First-principles data

At the rVV10 level, ZrSn3S8 in P3m1 shows a G_H of 20.56 GPa, an aggregate Young's modulus Y (VRH) of 51.97 GPa, a stiffness matrix element C11 of 118.6 GPa and a stiffness matrix element C12 of 31.29 GPa.
According to SevenNet-l3i5+D3(BJ) (machine-learned potential), Ga₂In₃AsNSb₃ in #1 has a G_H of 17.68 GPa, an aggregate Young's modulus Y (VRH) of 46.02 GPa, a maximum zone-centre phonon frequency ω_max of the modelled cell of 379.5 cm^-1, an energy relative to the composition-weighted average of In₃Ga₂N₂Sb₃ and In₃Ga₂As₂Sb₃ in their C2 forms of 15.22 meV per atom, a Poisson's ratio (Voigt–Reuss–Hill average) of 0.301 and a longitudinal sound speed in the polycrystalline material of 3.235 km/s.
According to GGA-PBEsol, Sr₂SiO₄ in #11 has a G_H of 26.21 GPa, an aggregate Young's modulus Y (VRH) of 69.44 GPa, a Poisson's ratio (Voigt–Reuss–Hill average) of 0.325, a longitudinal sound speed in the polycrystalline material of 4.820 km/s and a transverse acoustic velocity v_T in polycrystalline form of 2.456 km/s.
According to PET-MAD-S 1.6 (machine-learned potential), Tl₂MgSiSe₄ in #121 has a G_H of 11.11 GPa, an aggregate Young's modulus Y (VRH) of 29.39 GPa, a stiffness matrix element C11 of 44.14 GPa, a stiffness matrix element C12 of 16.32 GPa, a stiffness matrix element C13 of 14.48 GPa and a stiffness matrix element C33 of 75.47 GPa.
At the PET-OMAD-S (machine-learned potential) level, SnGaPt₄Y₄ in #83 shows a G_H of 32.84 GPa, an aggregate Young's modulus Y (VRH) of 89.14 GPa, a maximum zone-centre phonon frequency ω_max of the modelled cell of 200.2 cm^-1, a Poisson's ratio (Voigt–Reuss–Hill average) of 0.357, a longitudinal sound speed in the polycrystalline material of 3.750 km/s and a transverse acoustic velocity v_T in polycrystalline form of 1.768 km/s.
According to PET-OMat-S (machine-learned potential), Ni₇PdFe₄ in #65 has a G_H of 69.74 GPa, an aggregate Young's modulus Y (VRH) of 183.3 GPa, a maximum zone-centre phonon frequency ω_max of the modelled cell of 281.7 cm^-1, an energy relative to the composition-weighted average of Fe₅Ni₇ and Pd₅Ni₇ in their Cmmm forms of -2.805 meV per atom, a Poisson's ratio (Voigt–Reuss–Hill average) of 0.314 and a longitudinal sound speed in the polycrystalline material of 5.372 km/s.
According to GGA-PBEsol, In₃PAsSb in #6 has a G_H of 24.85 GPa, an aggregate Young's modulus Y (VRH) of 64.49 GPa, a Poisson's ratio (Voigt–Reuss–Hill average) of 0.297 and a theoretical Vickers hardness (H_v, empirical model) of 3.753 GPa.
According to SevenNet-l3i5 (machine-learned potential), perovskite CuRbF₃ in #140 has a G_H of 17.43 GPa, an aggregate Young's modulus Y (VRH) of 43.88 GPa, a stiffness matrix element C11 of 45.13 GPa, a stiffness matrix element C12 of 4.20 GPa, a stiffness matrix element C13 of 28.57 GPa and a stiffness matrix element C33 of 113.1 GPa.
According to SevenNet-0 (machine-learned potential), SnMg₆O₈ in #225 has a G_H of 66.80 GPa, an aggregate Young's modulus Y (VRH) of 170.6 GPa, a stiffness matrix element C11 of 186.4 GPa, a stiffness matrix element C12 of 98.17 GPa, a stiffness matrix element C44 of 88.19 GPa and a Poisson's ratio (Voigt–Reuss–Hill average) of 0.277.
At the EAM (force field) level, NiPt₅ in #6 shows a G_H of 59.39 GPa, an aggregate Young's modulus Y (VRH) of 164.9 GPa, a Poisson's ratio (Voigt–Reuss–Hill average) of 0.388, a longitudinal sound speed in the polycrystalline material of 4.044 km/s, a transverse acoustic velocity v_T in polycrystalline form of 1.730 km/s and a θ_D from the mean sound velocity of 239.1 K.
At the EAM (force field) level, Co6NiCu3 in P3m1 shows a G_H of 64.42 GPa, an aggregate Young's modulus Y (VRH) of 169.9 GPa, a stiffness matrix element C11 of 252.1 GPa, a stiffness matrix element C12 of 133.1 GPa, a stiffness matrix element C13 of 86.23 GPa and a stiffness matrix element C33 of 289.7 GPa.
At the PET-OMat-S (machine-learned potential) level, Zr6GeBi2 in P-62m shows a G_H of 45.36 GPa, an aggregate Young's modulus Y (VRH) of 118.2 GPa, a stiffness matrix element C11 of 168.3 GPa, a stiffness matrix element C12 of 77.01 GPa, a stiffness matrix element C13 of 74.30 GPa and a stiffness matrix element C33 of 124.5 GPa.
According to PET-OMat-S (machine-learned potential), InAl4P2As3 in Cm has a G_H of 38.77 GPa, an aggregate Young's modulus Y (VRH) of 97.83 GPa, a Poisson's ratio (Voigt–Reuss–Hill average) of 0.262, a theoretical Vickers hardness (H_v, empirical model) of 5.855 GPa, a longitudinal sound speed in the polycrystalline material of 5.769 km/s and a transverse acoustic velocity v_T in polycrystalline form of 3.278 km/s.
According to rev-vdW-DF2, MnPtSe2S2 in P2/m (remark: not the ground state) has a G_H of 28.46 GPa, an aggregate Young's modulus Y (VRH) of 71.67 GPa, a maximum zone-centre phonon frequency ω_max of the modelled cell of 312.3 cm^-1, a largest single-site spin moment (m_max) of 2.799 Bohr magnetons and a Poisson's ratio (Voigt–Reuss–Hill average) of 0.259.
At the PET-MAD-S 1.6 (machine-learned potential) level, AgSbS₂ in #62 shows a G_H of 10.59 GPa, an aggregate Young's modulus Y (VRH) of 28.76 GPa, a maximum zone-centre phonon frequency ω_max of the modelled cell of 325.7 cm^-1, a Poisson's ratio (Voigt–Reuss–Hill average) of 0.357, a longitudinal sound speed in the polycrystalline material of 3.068 km/s and a transverse acoustic velocity v_T in polycrystalline form of 1.445 km/s.
According to HSE, HfSi₂C₃ in #44 has a G_H of 79.82 GPa, an aggregate Young's modulus Y (VRH) of 211.1 GPa, a Poisson's ratio (Voigt–Reuss–Hill average) of 0.322, a longitudinal sound speed in the polycrystalline material of 6.963 km/s, a transverse acoustic velocity v_T in polycrystalline form of 3.565 km/s and a θ_D from the mean sound velocity of 520.4 K.
According to PET-OMat-S (machine-learned potential), Rh₃IrTa₁₂ in #202 has a G_H of 92.07 GPa, an aggregate Young's modulus Y (VRH) of 241.4 GPa, a maximum zone-centre phonon frequency ω_max of the modelled cell of 248.5 cm^-1, an energy relative to the composition-weighted average of Ta₃Ir and Ta₃Rh in their Pm-3n forms of -0.199 meV per atom, a Poisson's ratio (Voigt–Reuss–Hill average) of 0.311 and a longitudinal sound speed in the polycrystalline material of 4.567 km/s.
According to PET-OMat-S (machine-learned potential), Bi₅Au₃Sb in #157 has a G_H of 12.11 GPa, an aggregate Young's modulus Y (VRH) of 34.00 GPa, a stiffness matrix element C11 of 79.81 GPa, a stiffness matrix element C12 of 44.30 GPa, a stiffness matrix element C13 of 51.53 GPa and a stiffness matrix element C33 of 77.01 GPa.
At the MACE-MPA-0 (machine-learned potential) level, Ga₄Ni₂CoCa in #166 shows a G_H of 41.64 GPa, an aggregate Young's modulus Y (VRH) of 106.7 GPa, a stiffness matrix element C11 of 171.9 GPa, a stiffness matrix element C12 of 65.27 GPa, a stiffness matrix element C13 of 42.27 GPa and a stiffness matrix element C33 of 111.6 GPa.
At the PET-OMAD-S (machine-learned potential) level, Hf₄GeC₂Bi in #187 shows a G_H of 73.31 GPa, an aggregate Young's modulus Y (VRH) of 187.2 GPa, a stiffness matrix element C11 of 230.6 GPa, a stiffness matrix element C12 of 84.70 GPa, a stiffness matrix element C13 of 101.0 GPa and a stiffness matrix element C33 of 221.5 GPa.
According to PET-OMat-S (machine-learned potential), Ir₂Ta₃Zr₃ in #155 has a G_H of 60.81 GPa, an aggregate Young's modulus Y (VRH) of 163.5 GPa, a maximum zone-centre phonon frequency ω_max of the modelled cell of 265.6 cm^-1, an energy relative to the composition-weighted average of Zr₃Ir and Ta₃Ir in their Pm-3n forms of 53.74 meV per atom, a Poisson's ratio (Voigt–Reuss–Hill average) of 0.344 and a longitudinal sound speed in the polycrystalline material of 4.363 km/s.
According to PET-OMat-S (machine-learned potential), Al₄PAsSb₂ in #38 has a G_H of 33.87 GPa, an aggregate Young's modulus Y (VRH) of 85.35 GPa, a Poisson's ratio (Voigt–Reuss–Hill average) of 0.260, a theoretical Vickers hardness (H_v, empirical model) of 5.115 GPa, a longitudinal sound speed in the polycrystalline material of 5.345 km/s and a transverse acoustic velocity v_T in polycrystalline form of 3.044 km/s.
According to PET-MAD-S 1.6 (machine-learned potential), Ba3SrS2H4 in Cm has a G_H of 27.73 GPa, an aggregate Young's modulus Y (VRH) of 67.27 GPa, a maximum zone-centre phonon frequency ω_max of the modelled cell of 879.6 cm^-1, an energy relative to the composition-weighted average of Ba₂SH₂ and Sr₂SH₂ in their P-3m1 forms of 10.35 meV per atom, a Poisson's ratio (Voigt–Reuss–Hill average) of 0.213 and a longitudinal sound speed in the polycrystalline material of 4.438 km/s.
According to GGA-PBEsol, AgCuAlGaSe4 in Pm has a G_H of 21.36 GPa, an aggregate Young's modulus Y (VRH) of 57.81 GPa, a maximum zone-centre phonon frequency ω_max of the modelled cell of 363.8 cm^-1, an energy relative to the composition-weighted average of AgCuAl₂Se₄ and AgCuGa₂Se₄ in their Amm2 forms of 0.926 meV per atom, a Poisson's ratio (Voigt–Reuss–Hill average) of 0.353 and a longitudinal sound speed in the polycrystalline material of 4.201 km/s.